compound & space group & case & method & maximum dynamically screened moment of a d shell in the paramagnetic state [μB] & largest instantaneous d-shell moment m_inst [μB] & quasiparticle mass enhancement 1/Z \\
\hline
WMoPt2 & #123 & - & PBEsol+DMFT & 0.130 & 1.770 & 1.059 \\
La4RuIr & #65 & - & PBEsol+DMFT & 0.029 & 1.447 & 1.010 \\
CaPd3B & #99 & - & PBEsol+DMFT & 0.016 & 0.693 & 1.007 \\
L12 VRh3 & - & [111] axis strained by +1.5%, remaining dimensions unchanged & PBEsol+DMFT & 0.131 & 1.866 & 1.207 \\